Calculated properties

At the rVV10 level, tetragonal Ta<sub>3</sub>S<sub>2</sub> [I4/mmm] shows a bulk modulus B<sub>0</sub> of 79 GPa. At the DFT (PBEsol) level, monoclinic ordered BeZnTe<sub>0.5</sub>Se<sub>1.5</sub> [Pm] (remark: without LO-TO splitting) shows a highest-frequency Γ mode without LO–TO splitting of 501 cm⁻¹. According to SevenNet-l3i5 (machine-learned potential), YCo2SiAs [I4mm] (on the lattice of YCo2SiP) (remark: without LO-TO splitting) has a highest-frequency Γ mode without LO–TO splitting of 405 cm⁻¹. According to MACE-MPA-0 (machine-learned potential), trigonal CoNi<sub>3</sub>Pd<sub>2</sub> [P3m1] (remark: without LO-TO splitting) has a highest-frequency Γ mode without LO–TO splitting of 258 cm⁻¹. At the N12 level, SnSiO4 [Cmmm] shows a theoretical min. direct gap of 2.536 eV. According to DFT (PBEsol), orthorhombic InGaAlN<sub>3</sub> [Pmm2] has a polycrystalline longitudinal elastic wave velocity v<sub>l</sub> of 7.091 km/s, a polycrystalline shear wave velocity of 3.894 km/s and a θ<sub>D</sub>^el of 560.1 K. According to r2SCAN meta-GGA, cubic Ba<sub>4</sub>As [Pm-3m] has an E<sub>f</sub> of -0.58 eV/atom. According to r2SCAN meta-GGA, orthorhombic Sn<sub>2</sub>F<sub>3</sub>Cl [Cmcm] (remark: without LO-TO splitting) has a highest-frequency Γ mode without LO–TO splitting of 439 cm⁻¹.